DFT results

In-substituted polar orthorhombic ZrO2 with In on 6.25% of cation sites and 1.56% of the O sites vacant to compensate it, zero stress, one Zr30In2O63 special quasirandom structure (SQS) by HSE06 (remark: not checked against measurements) → ⟨ε∞⟩ 4.63
elementary step HCOOH* + * → HCO* + OH* on Ru(10-11) by r2SCAN+rVV10//rev-vdW-DF2 (remark: not checked against measurements) → energy of reaction with all species adsorbed separately -1.23 eV